Q: What does HSE06 ΔSCF on r²SCAN+rVV10 geometries give for a surface Hf atom (bonded to 4 O and 4 F; 2.4 Å below the adsorbate-free surface's top heavy atom; one of 3 alike) beside intact adsorbed Sn(NMe2)4 on fluorinated monoclinic HfO2(-111), with 18.3 F per nm² (coverage 0.76 per nm²) (remark: its lab check passed, but had no case like this; the surface is metastable, as it has a lower form; a bond of the surface opens; less sure for a transition metal in a compound)?
A: The XPS chemical shift of Hf 4f7/2 from the substrate component is 0.85 eV.